DFT results

A (101) slab of CoNiSi$_4$ in P4/mmm, #123 (12.3 Å film) was studied in GGA-PBE, where its D(E) averaged from about 0.2 eV below to about 0.2 eV above E$_F$ equals 0.258 states/eV per atom. HfTiSi2 in Pmn21 was studied in GGA-PBEsol, where its D(E) averaged from about 0.2 eV below to about 0.2 eV above E$_F$ equals 0.267 states/eV per atom. HgSbTe$_2$ in P$\bar{6}$m2, #187 was studied in GGA-PBE (remark: doubtful), where its D(E) averaged from about 0.2 eV below to about 0.2 eV above E$_F$ equals 0.660 states/eV per atom and its mean Fermi velocity ⟨v$_F$⟩ equals 4.932 10⁵ m/s. Within GGA-PBE, the (11-20) surface of TiS in P-6m2 (9.6 Å film) is found to have a D(E) averaged from about 0.2 eV below to about 0.2 eV above E$_F$ of 0.879 states/eV per atom. A (010) slab of WTa in Cmmm, #65 (13.7 Å film) was studied in GGA-PBE, where its D(E) averaged from about 0.2 eV below to about 0.2 eV above E$_F$ equals 0.819 states/eV per atom. Within GGA-PBEsol, a (0001) slab of Li$_3$Ag in P6$_3$/mmc, #194 (4.6 Å film) is found to have a D(E) averaged from about 0.2 eV below to about 0.2 eV above E$_F$ of 0.500 states/eV per atom. Within GGA-PBE, the (100) surface of TaV in Cmmm (9.7 Å film) is found to have a D(E) averaged from about 0.2 eV below to about 0.2 eV above E$_F$ of 1.079 states/eV per atom. A (110) slab of WMo$_6$ in C2/m, #12 (8.7 Å film) was studied in GGA-PBE, where its D(E) averaged from about 0.2 eV below to about 0.2 eV above E$_F$ equals 0.945 states/eV per atom. bcc Fe in Im-3m was studied in LDA, where its D(E) averaged from about 0.2 eV below to about 0.2 eV above E$_F$ equals 0.992 states/eV per atom, its mean Fermi velocity ⟨v$_F$⟩ equals 4.131 10⁵ m/s, its electron spin polarization in an energy window around E$_F$ equals 40.71 % and its maximum atom-resolved spin moment equals 2.056 μ_B. Measurements on it find an ordered moment of 2.175 μB (α, for Fe, 300 K, spin moment). A 2D sheet of 2H-niobium disulphide (1 layer) was studied in vdW-DF-C09, where its D(E) averaged from about 0.2 eV below to about 0.2 eV above E$_F$ equals 0.866 states/eV per atom. A (110) slab of MnFeB$_8$ in P2/m, #10 (10.0 Å film) was studied in r²SCAN (remark: doubtful), where its D(E) averaged from about 0.2 eV below to about 0.2 eV above E$_F$ equals 0.203 states/eV per atom. A (10$\bar{1}$1) slab of GST-124 (GeSb$_2$Te$_4$) in R$\bar{3}$m, #166 (11.0 Å film) was studied in r²SCAN, where its D(E) averaged from about 0.2 eV below to about 0.2 eV above E$_F$ equals 0.298 states/eV per atom. Within GGA-PBEsol, the (100) surface of Ti2Ni2In in P42/mnm (10.3 Å film) is found to have a D(E) averaged from about 0.2 eV below to about 0.2 eV above E$_F$ of 1.014 states/eV per atom. The (100) surface of RuO2 in P42/mnm (11.2 Å film) was studied in GGA-PBEsol, where its D(E) averaged from about 0.2 eV below to about 0.2 eV above E$_F$ equals 0.590 states/eV per atom. Within GGA-PBE, a (100) slab of IrCuAl$_4$ in I422, #97 (12.2 Å film) is found to have a D(E) averaged from about 0.2 eV below to about 0.2 eV above E$_F$ of 0.406 states/eV per atom. monteponite (cadmium(II) oxide) was studied in WC, where its D(E) averaged from about 0.2 eV below to about 0.2 eV above E$_F$ equals 0.246 states/eV per atom and its mean Fermi velocity ⟨v$_F$⟩ equals 2.266 10⁵ m/s. A (10$\bar{1}$0) slab of Re$_3$Co in P6$_3$/mmc, #194 (4.6 Å film) was studied in r2SCAN+rVV10, where its D(E) averaged from about 0.2 eV below to about 0.2 eV above E$_F$ equals 0.974 states/eV per atom. A (110) slab of TiW$_6$ in C2/m, #12 (8.6 Å film) was studied in LDA, where its D(E) averaged from about 0.2 eV below to about 0.2 eV above E$_F$ equals 0.795 states/eV per atom. Within GGA-PBEsol, a (10$\bar{1}$0) slab of ZrTa$_2$C$_3$ in P$\bar{3}$m1, #164 (8.3 Å film) is found to have a D(E) averaged from about 0.2 eV below to about 0.2 eV above E$_F$ of 0.350 states/eV per atom. Within GGA-PBEsol, a (11$\bar{2}$0) slab of WC-type molybdenum monophosphide (6.4 Å film) is found to have a D(E) averaged from about 0.2 eV below to about 0.2 eV above E$_F$ of 0.747 states/eV per atom. Within r²SCAN, a (010) slab of Pd$_4$Au$_3$Ag$_2$In$_3$ in Imm2, #44 (6.3 Å film) (remark: doubtful) is found to have a D(E) averaged from about 0.2 eV below to about 0.2 eV above E$_F$ of 0.469 states/eV per atom. Within LDA, a (010) slab of CoNiAlAs in Pmc2$_1$, #26 (11.4 Å film) is found to have a D(E) averaged from about 0.2 eV below to about 0.2 eV above E$_F$ of 0.460 states/eV per atom. Within GGA-PBE, a (001) slab of B1 titanium monocarbide (8.6 Å film) is found to have a D(E) averaged from about 0.2 eV below to about 0.2 eV above E$_F$ of 0.155 states/eV per atom. The (001) surface of WGeSi in Cmcm (11.5 Å film) was studied in GGA-PBEsol, where its D(E) averaged from about 0.2 eV below to about 0.2 eV above E$_F$ equals 0.631 states/eV per atom.